- polar orthorhombic (Pca21) ZrO2 with Sn on 12.5% of the cation sites, stress-free, one quasi-random Zr28Sn4O64 cell, single domain, axis 1 the long one and 3 along the polarization as counted from fluorite: HSE06 (remark: not checked against measurements) C11 215 GPa, C22 375 GPa, C33 365 GPa, C23 114 GPa, C13 38 GPa, C12 81 GPa
- wurtzite AlN with Ca on 8.33% of the cation sites and V on 4.17% of the cation sites, stress-free, one quasi-random Al42Ca4V2N48 cell, single domain: r2SCAN (remark: not checked against measurements) C11 344 GPa, C12 133 GPa, C13 114 GPa, C33 308 GPa, C44 105 GPa
- Pca2₁ ZrO₂ with La on 6.25% and Ta on 6.25% of the cation sites, (001) film at 0% biaxial strain, one quasi-random Zr28La2Ta2O64 cell, single domain, axis 1 the long one and 3 along the polarization as counted from fluorite: r2SCAN (remark: not checked against measurements) C11 314 GPa, C22 372 GPa, C33 361 GPa, C23 127 GPa, C13 96 GPa, C12 125 GPa
- polar orthorhombic (Pca21) ZrO2 with V on 12.5% of the cation sites and compensating vacancies on 3.12% of the cation sites, stress-free, one quasi-random Zr27V4O64 cell, single domain, axis 1 the long one and 3 along the polarization as counted from fluorite: HSE06 (remark: not checked against measurements; the polar phase is strongly distorted) C11 177 GPa, C22 281 GPa, C33 297 GPa, C23 89 GPa, C13 36 GPa, C12 75 GPa
- charge-compensated W-doped polar orthorhombic HfO₂ (Pca2_1) with W on 6.25% and vacancies on 3.12% of the cation sites, stress-free, one quasi-random Hf29W2O64 cell, single domain, axis 1 the long one and 3 along the polarization as counted from fluorite: r2SCAN+rVV10 (remark: not checked against measurements) C11 350 GPa, C22 373 GPa, C33 362 GPa, C23 119 GPa, C13 98 GPa, C12 133 GPa
- vacancy-compensated Y-doped Pca2₁ Hf₀.₅Zr₀.₅O₂, Y on 6.25% of cation sites and vacancies on 1.56% of O sites, (111) film at +2% biaxial strain, one quasi-random Hf15Zr15Y2O63 cell, single domain, axis 1 the long one and 3 along the polarization as counted from fluorite: r2SCAN (remark: not checked against measurements) C11 267 GPa, C22 362 GPa, C33 365 GPa, C23 109 GPa, C13 70 GPa, C12 93 GPa
- wurtzite AlN co-doped with Mg (25% of cation sites) and Si (25% of cation sites), stress-free, one quasi-random Al24Mg12Si12N48 cell, single domain: r2SCAN (remark: not checked against measurements) C11 357 GPa, C12 128 GPa, C13 103 GPa, C33 335 GPa, C44 111 GPa
- wurtzite AlN with 25% Y on the cation sublattice, the Y atoms occupying only every other basal plane, stress-free, Al36Y12N48 cell, single domain: LDA (remark: not checked against measurements) C11 278 GPa, C12 127 GPa, C13 121 GPa, C33 266 GPa, C44 64 GPa
- scandium-doped wurtzite AlN (37.5% of cation sites), stress-free, one quasi-random Al30Sc18N48 cell, single domain: PBEsol C11 289 GPa, C12 149 GPa, C13 136 GPa, C33 167 GPa, C44 97 GPa
- Pca2₁ ZrO₂ with La on 6.25% and Nb on 6.25% of the cation sites, (001) film at 0% biaxial strain, one quasi-random Zr28La2Nb2O64 cell, single domain, axis 1 the long one and 3 along the polarization as counted from fluorite: r2SCAN+rVV10 (remark: not checked against measurements) C11 333 GPa, C22 371 GPa, C33 352 GPa, C23 125 GPa, C13 101 GPa, C12 133 GPa
- wurtzite AlN co-doped with Mg (8.33% of cation sites) and Zr (8.33% of cation sites), (0001) film at -2% biaxial strain, one quasi-random Al40Mg4Zr4N48 cell, single domain: r2SCAN+rVV10 (remark: not checked against measurements) C11 383 GPa, C12 167 GPa, C13 120 GPa, C33 358 GPa, C44 96 GPa
- Mg/O co-substituted wurtzite AlN (8.33% of cation sites Mg, 8.33% of anion sites O), stress-free, one quasi-random Al44Mg4N44O4 cell, single domain: r2SCAN+rVV10 (remark: not checked against measurements) C11 381 GPa, C12 137 GPa, C13 108 GPa, C33 348 GPa, C44 114 GPa
- wurtzite Al0.67Sc0.33N with In on 8.33% of the cation sites, stress-free, one quasi-random Al28Sc16In4N48 cell, single domain: LDA (remark: not checked against measurements) C11 293 GPa, C12 153 GPa, C13 137 GPa, C33 195 GPa, C44 92 GPa
- defective WZ ZnO with an uncompensated vacancy fraction of 4.17% on the O sublattice, stress-free, Zn48O46 cell, single domain: r2SCAN (remark: not checked against measurements) C11 201 GPa, C12 118 GPa, C13 100 GPa, C33 202 GPa, C44 39 GPa
- vacancy-compensated Ba-doped Pca2₁ Hf₀.₅Zr₀.₅O₂, Ba on 3.12% of cation sites and vacancies on 1.56% of O sites, (111) film at -3% biaxial strain, one quasi-random Zr16Hf15BaO63 cell, single domain, axis 1 the long one and 3 along the polarization as counted from fluorite: PBEsol (remark: not checked against measurements) C11 411 GPa, C22 362 GPa, C33 340 GPa, C23 119 GPa, C13 135 GPa, C12 172 GPa
- wurtzite GaN with In on 16.7% of the cation sites, (0001) film at -2% biaxial strain, one quasi-random Ga40In8N48 cell, single domain: PBEsol (remark: not checked against measurements) C11 342 GPa, C12 151 GPa, C13 103 GPa, C33 384 GPa, C44 78 GPa